Simulation summary

orthorhombic PbTa₃ (space group Cmmm); SevenNet-0 (machine-learned potential) (remark: doubtful); maximum zone-centre phonon frequency ω_max of the modelled cell: 144.3 cm-1
orthorhombic Mg₄SO₃ (space group Amm2); DFT (r2SCAN); maximum zone-centre phonon frequency ω_max of the modelled cell: 600.2 cm-1; mixing enthalpy with respect to P42/mnm MgS and P42/mnm MgO: 123.9 meV atom⁻¹
tetragonal ordered SrSe₀.₅S₀.₅ (space group P4/mmm); DFT (r2SCAN); maximum zone-centre phonon frequency ω_max of the modelled cell: 188.3 cm-1; mixing enthalpy with respect to Fm3̄m SrS and Fm3̄m SrSe: 14.08 meV atom⁻¹
monoclinic Cd₂MgSe₂Te (space group Cm); DFT (PBEsol); maximum zone-centre phonon frequency ω_max of the modelled cell: 276.5 cm-1
rhombohedral IrNaSe₂ (space group R3̄m); HISS+SOC; maximum zone-centre phonon frequency ω_max of the modelled cell: 236.8 cm-1
RaAl2Br6 (space group R3); PET-MAD-S 1.6+D3(BJ) (machine-learned potential); maximum zone-centre phonon frequency ω_max of the modelled cell: 443.8 cm-1
monoclinic Ag₂YLaTe₄ (space group P2₁); hybrid DFT (HSE06); maximum zone-centre phonon frequency ω_max of the modelled cell: 180.1 cm-1; mixing enthalpy with respect to P212121 YAgTe₂ and P212121 LaAgTe₂: 3.819 meV atom⁻¹
BaIn2TeSe3 (space group C2); hybrid DFT (HSE06); maximum zone-centre phonon frequency ω_max of the modelled cell: 232.9 cm-1; mixing enthalpy with respect to I422 BaIn₂Te₄ and I422 BaIn₂Se₄: 10.61 meV atom⁻¹